Simulation summary

SnZr4SiC2 (P-6m2, No. 187) | DFT-HSE06 | calculated energy band gap 0.00 eV
SnPt2S6 (C2/m, No. 12) | DFT-HSE06 | calculated energy band gap 1.93 eV
GdPSe2S2 (P-1, No. 2) | DFT-HSE06 | calculated energy band gap 2.61 eV
CaLa2In3Te6 (C2/m) | r2SCAN+rVV10 | calculated energy band gap 0.00 eV
C5H11Cl2O3V (P-1, No. 2) | DFT-HSE06 | calculated energy band gap 3.54 eV
Ce3ThPu2P6 (C2/m) | DFT-r2SCAN | calculated energy band gap 0.00 eV
K2Ag2TiS4 (P42/mcm) | DFT-HSE06 | calculated energy band gap 2.30 eV
B6As (R-3m, No. 166) | GW (G₀W₀@r2SCAN) | calculated energy band gap 3.57 eV [experimental value: band gap 3.2 eV]